a-SiO2 with 4.1 surface OH sites per nm², band of the rock of CH3 bonded to C (mixed with the rock of CH2 bonded to C and O; the 3rd highest in wavenumber of 3 such; one mode per cell) at the reacting site after the step O-H* + SiMe3(OEt) → O-SiMe2(OEt)* + CH4, cell covering 1.5 square nanometres | PBEsol (remark: not checked against measurements; one small patch, and a learned potential made the glass; the product may have lower forms; rough, from few k-points) | infrared intensity (per cell, summed over both in-plane directions): 8.5 km/mol